Simulation summary

formula & system & method & remark & result \\
\hline
amorphous SiO$_{2}$ with 4.1 OH/nm² & tetrakis(dimethylamido)hafnium adsorbed on a full inhibitor layer of (dimethylamino)dimethyl(octyl)silane (bound by SiMe2(nOct)(NMe2) + H* → SiC10H23* + C2H7N; 2.8 per nm²), simulation cell cross-section 1.45 nm² & transition-state theory on rev-vdW-DF2//r2SCAN+rVV10 & not checked against measurements; one patch of a glass that a learned potential made; the slab has a lower form; with estimated vibrations & Arrhenius E$_{des}$ for intact molecular desorption at 250 °C 0.77 eV; log10 of the rate constant for non-dissociative desorption in s⁻¹ at 150 °C 9.9; log10 of the rate constant for non-dissociative desorption in s⁻¹ at 250 °C 11.7; log10 of the rate constant for non-dissociative desorption in s⁻¹ at 350 °C 12.9 \\
TiN(100) (clean surface) & reaction [C4H9S]* + AlHMe2 → Me* + [C4H9S]AlHMe (AlHMe2 = hydridodimethylaluminium) at a full inhibitor layer of butanethiol (bound by BuSH → C4H9S* + ½ H2; 5.6 per nm²), simulation cell cross-section 1.78 nm² & r2SCAN+rVV10 & other bonds change too; the reference layer relaxed to a lower form & reacting Al-S distance at the transition state 2.64 angstrom; reacting C-Ti distance at the transition state 2.75 angstrom; reacting Al-C distance at the transition state 1.95 angstrom \\
monoclinic HfO$_{2}$(-111) hydroxylated to 2.3 OH/nm² at terminal sites and 2.3 OH/nm² at bridging sites & HfCl4 adsorbed on a full inhibitor layer of (dimethylamino)trimethylsilane (bound by SiMe3(NMe2) + H* → SiC3H9* + C2H7N; 3.1 per nm²), less one molecule per cell,, 1.31 nm² periodic slab, gas held at 10 Pa & transition-state theory on rev-vdW-DF2//r2SCAN+rVV10 & not checked against measurements; the reference layer relaxed to a lower form; with estimated vibrations & common logarithm of the fraction of sites occupied by the intact molecule at equilibrium at 250 °C, disregarding reactions 0.0 \\
W(110) (clean surface) & reaction Hf(NMe2)4 → Hf(NMe2)3* + NMe2* (Hf(NMe2)4 = tetrakis(dimethylamido)hafnium) at a full inhibitor layer of (tert-butyl)(dimethylamino)dimethylsilane (bound by SiMe2(tBu)(NMe2) → SiC8H20N* + ½ H2; 2.0 per nm²), 1.48 nm² periodic slab, gas held at 10 Pa & transition-state theory on r2SCAN+rVV10 & not checked against measurements; a higher saddle may lie on the way; the inhibitors move aside, over an unknown barrier; the product can fall back, so it assumes a further step that takes 1 s; with estimated vibrations & base-10 logarithm of the per-site net rate in s⁻¹ at 150 °C, assuming no competing reactions -36.6; base-10 logarithm of the per-site net rate in s⁻¹ at 250 °C, assuming no competing reactions -33.1; base-10 logarithm of the per-site net rate in s⁻¹ at 350 °C, assuming no competing reactions -31.0 \\
Ru(0001) (clean surface) & reaction Ru(tmm)(CO)3 → Ru(tmm)(CO)2* + CO* (Ru(tmm)(CO)3 = tricarbonyl(trimethylenemethane)ruthenium) at a full inhibitor layer of 1,3-diisopropylimidazol-2-ylidene (bound by IiPr → C9H15N2* + ½ H2; 1.9 per nm²), less one molecule per cell,, 1.57 nm² periodic slab, gas held at 10 Pa & transition-state theory on r2SCAN+rVV10 & not checked against measurements; a higher saddle may lie on the way; with estimated vibrations & log10(A / s⁻¹) for the reaction from the adsorbed state at 250 °C 13.1; common logarithm of the forward reaction rate coefficient (per second, from the adsorbed state) at 250 °C 12.1 \\